Calculated properties

Within DFT-r2SCAN, Ta5Nb2 [I4/mmm] is found to have a ρλ product along the least favorable axis of 6.35 ×10⁻¹⁶ Ω m².
CaAg2In2 [C2/m] was studied in DFT-r2SCAN, where its ρλ product along the least favorable axis equals 16.7 ×10⁻¹⁶ Ω m².
Ag3Au12Zn [P4/mmm] was studied in DFT-r2SCAN, where its ρλ product along the least favorable axis equals 10.8 ×10⁻¹⁶ Ω m².
Within DFT-r2SCAN, PuPt2GeH [Cmcm] is found to have a ρλ product along the least favorable axis of 53.8 ×10⁻¹⁶ Ω m².
V3CoIr6 [P21/m] was studied in DFT-r2SCAN, where its ρλ product along the least favorable axis equals 23.5 ×10⁻¹⁶ Ω m² and its spin polarization of the current equals -10 %.
CaLa2Au [Cmcm] was studied in DFT-r2SCAN, where its ρλ product along the least favorable axis equals 40.8 ×10⁻¹⁶ Ω m².
Sc5O6 [C2/m] was studied in DFT-r2SCAN, where its ρλ product along the least favorable axis equals 16.1 ×10⁻¹⁶ Ω m².
Within DFT-r2SCAN, MgPd2Zn3 [C2/c] is found to have a ρλ product along the least favorable axis of 16.1 ×10⁻¹⁶ Ω m².